Simulation summary

crystal	symmetry	theory	result
MnPtS$_4$	C2/m, No. 12	r²SCAN+rVV10	in-plane effective electron mass m*$_e$,∥ 0.74 mₑ; electron effective mass m$_n$* (density of states) 3.0 mₑ; N$_C$ (300 K) 1.3e+20 cm⁻³; energy separation to the next conduction band of the same spin 0.00 eV; hole mass 0.84 mₑ; hole effective mass parallel to the layers 1.2 mₑ
C8H5F6NO4S2	Fdd2	r²SCAN+rVV10 shifted to the HSE06 gap	refractive index along the a axis at 589 nm 1.65; refractive index along the b axis at 589 nm 1.57; refractive index for 589 nm light polarised parallel to the c-axis 1.76
ScNi$_6$Ge$_6$	P6/mmm, No. 191	r2SCAN	number of 4p electrons per germanium atom in filled states 2.9; centre of gravity of the occupied Ge 4p states with respect to the Fermi energy -4.34 eV
U2VS6	P21/c	r2SCAN	N(E$_F$) 0.48 per eV per atom
Ta$_3$Be$_2$	P4/mbm, No. 127	r2SCAN	N(E$_F$) 0.69 per eV per atom
PtZnSb	F$\bar{4}$3m, No. 216	r2SCAN	real permittivity ε′ at 633 nm -2.0; imaginary relative permittivity (2nk) at 633 nm 9.7
Ti₆AlBi₂	No. 189	r2SCAN	elastic stiffness C11 185 GPa; elastic stiffness C12 81.4 GPa; elastic stiffness C13 66.2 GPa; elastic stiffness C33 157 GPa; elastic stiffness C44 59.5 GPa
C$_{16}$H$_{12}$N$_2$NiO$_5$	P$\bar{1}$, No. 2	r²SCAN+rVV10	atomic volume 10.0 Å3/atom
CrAu$_8$Zn$_2$	C2/m, No. 12	r2SCAN	atomic volume 16.7 Å3/atom
YCuAs2	P4/nmm	r2SCAN	N(E$_F$) 0.21 per eV per atom
C$_{10}$H$_8$Cl$_2$N$_2$S$_2$Si	P$\bar{1}$, No. 2	r²SCAN+rVV10	energy above the ground-state hull 245 meV atom⁻¹; cohesive energy of the solid 4.94 eV per atom; density 1.72 g/cm3
Ti$_2$Cu$_2$Ga$_3$	Cmcm, No. 63	r2SCAN	N(E$_F$) 0.42 per eV per atom
Na3RhTi2S6	C2/m	r2SCAN	magnetic moment 0.17 μB per atom
Y$_2$ZrGa$_9$	P4/mmm, No. 123	r2SCAN	elastic stiffness C11 143 GPa; elastic stiffness C12 52.3 GPa; elastic stiffness C13 52.0 GPa; elastic stiffness C33 141 GPa; elastic stiffness C44 36.1 GPa; elastic stiffness C66 35.1 GPa
Ni$_4$PtCu$_4$	I4/mmm, No. 139	r2SCAN	unsigned on-site spin magnetic moment (Ni, w/ SOC) 0.49 μB
Sc3Ru3GeAs2	P-62m	r2SCAN	average interband contribution to Im(ε) in the 800–2500 nm range 12